First-principles data

Within LDA, Hg₈Se₃STe₄ in P3m1, no. 156 is found to have a crystallographic density Dx of 8.128 g/cc, an average nearest-neighbor distance ⟨dNN⟩ of 2.644 Å, a unit cell dimension a of 8.817 Å, a unit cell dimension c of 7.234 Å, an average bond length from Se to its 4 closest atoms of 2.671 Å and an average bond length from S to its 4 closest atoms of 2.574 Å.
WVN₂ in Imm2, no. 44 was studied in GGA-PBEsol, where its transverse sound velocity vt of the polycrystalline aggregate equals 4.606 km s⁻¹ and its ΘD (elastic) equals 724.3 K.
The (11-20) surface of HgZnSeTe in P3m1 (4.3 Å film) was studied in GGA-PBEsol, where its theoretical bandgap energy equals 1.99 eV.
Within r²SCAN, a neutral In vacancy (site 1 of 4) in In3P2As in Pmm2 (24-atom cell, from the pure elements) is found to have a defect formation energy of 4.49 eV.
Within SevenNet-l3i5 (machine-learned potential), the (100) surface of PtPdSi in C2/m (13.1 Å film) (remark: doubtful) is found to have a surface energy of 1.16 J m⁻².
Within HSE06@PBE, a (1 1 0) slab of zincblende aluminum arsenide in F4̄3m, no. 216 (d_slab = 6.1 Å) is found to have an ionization potential (IP) of 5.77 eV. In experiments on AlAs (F-43m), the ionisation energy is 6 eV.
Within LDA, a (112̄0) slab of barium disilicide in P6/mmm, no. 191 (d_slab = 12.3 Å) (remark: doubtful: it includes the strain energy of another functional's geometry) is found to have a surface energy of 0.57 J m⁻².
Within GGA-PBE, a (0 1 0) slab of Al₂CuAg in Cm, no. 8 (d_slab = 7.4 Å) is found to have a surface energy of 0.86 J m⁻².
Within GGA-PBEsol, the (100) surface of Sr2TiSnO6 in I4/m (5.6 Å film) is found to have an ionization potential (IP) of 5.12 eV.
Within SCAN, a (1 1 0) slab of B1 yttrium nitride (d_slab = 5.2 Å) (remark: doubtful: it includes the strain energy of another functional's geometry) is found to have a surface energy of 2.79 J m⁻².
Co₂AsSb in Cm, no. 8 was studied in GGA-PBEsol, where its D(E) averaged from about 0.4 eV below to about 0.4 eV above EF equals 0.644 states/eV per atom.
A (0 1 0) slab of vanadium dioxide in Pnma, no. 62 (d_slab = 7.6 Å) was studied in GGA-PBEsol, where its E_vac − EF equals 4.72 eV. Experiment gives VO2 (P21/c) a work function of 4.81 eV.